First-principles data

We ran SevenNet-0 (machine-learned potential) on Fe2Pt3 [No. 166] (-1.5% biaxial strain in the (0001) plane) and found that its energy relative to the unstrained cell is 14.91 meV/atom and its mean in-plane stress, positive in tension is -12.10 GPa.
We ran Tersoff (force field) on 4H-silicon carbide [No. 186] (-1.6% uniaxial strain along [0001]) and found that its energy relative to the unstrained cell is 4.465 meV/atom and its uniaxial stress, positive in tension is -8.683 GPa.